Calculations on a CoNi3(0001) slab in P63/mmc (slab thickness = 8.0 Å) with DFT-LDA yield an electronic DOS in a window of about ±0.2 eV centered on the Fermi energy of 1.453 states/eV per atom, a spin polarisation in the vicinity of the Fermi level of -75.45 % and a largest atomic spin magnetic moment of 1.761 μB.
Calculations on an InGa2Bi3(100) slab in I-4m2 (slab thickness = 4.6 Å) with DFT (PBE) yield a CBM depth below vacuum of 3.83 eV.
Calculations on Fe5Co2 in C2/m with MEAM (force field) yield a bulk modulus of 192 GPa.
Calculations on Sn on the Bi site (site 1 of 2) in ScBi2AlO6 in R3 (1/6 substitution) with r2SCAN+rVV10 yield a largest atomic spin magnetic moment of 0.165 μB.
Calculations on a 3C-GaP(110) slab (slab thickness = 5.8 Å) with SevenNet-0 (machine-learned potential) yield a specific surface energy of 0.71 J m⁻². In the lab, it shows a surface energy of 1.9 J/m² (zinc-blende, (110) face).
Calculations on a neutral Te vacancy in a sheet of Al4TeSeS2 (32 atoms per supercell) with DFT (PBEsol) (remark: doubtful) yield a CBM depth below vacuum of 4.14 eV.
With DFT (PBEsol), we obtain for CaMg3Te8 in R-3 a V/N of 29.9 Å³ per atom.
Calculations on HfVTe4 in P2/m with r2SCAN meta-GGA yield an electronic DOS in a window of about ±0.2 eV centered on the Fermi energy of 0.330 states/eV per atom, a spin polarisation in the vicinity of the Fermi level of 43.22 % and a largest atomic spin magnetic moment of 1.754 μB.
Calculations on K3NaBa2Sn2O8 in P1 with PBE+D3(BJ) yield a mixing enthalpy with respect to C2/m K2BaSnO4 and C2/m Na2BaSnO4 of 9.714 meV atom⁻¹.
Calculations on Na on the Ba site in BaSrTiSnO6 in F-43m (1/4 substitution) with DFT-LDA (remark: doubtful) yield a ΔE_sub of 4.98 eV.
With DFT (PBEsol), we obtain for a neutral Au vacancy in NaLiAu2Ge2 in Imm2 (24 atoms per supercell) an electronic DOS in a window of about ±0.4 eV centered on the Fermi energy of 0.284 states/eV per atom.
Calculations on GeSc2Te4 in I-4m2 with DFT (PBEsol) yield an E_form of -0.82 eV atom⁻¹.
With DFT (PBEsol), we obtain for a neutral N vacancy in wurtzite AlN (36 atoms per supercell) a calculated widest band gap in the vicinity of the Fermi level of 2.724 eV and a calculated energy gap between occupied and unoccupied states of 0.000 eV. In experiments on undoped AlN (2H, P63mc), the band gap is 6.2 eV (300 K).
Calculations on the (11-20) surface of TiSiC2 in P3m1 (6.5 Å film) with HSE06 hybrid DFT yield an IP of 4.66 eV.
Calculations on a B20 PtAl(110) slab (slab thickness = 10.3 Å) with r2SCAN meta-GGA yield an electronic DOS in a window of about ±0.2 eV centered on the Fermi energy of 0.335 states/eV per atom.
With DFT (PBEsol), we obtain for neutral Zr on the Hf site in HfZr2TiN4 in Pmm2 (32 atoms per supercell) an electronic DOS in a window of about ±0.4 eV centered on the Fermi energy of 0.344 states/eV per atom.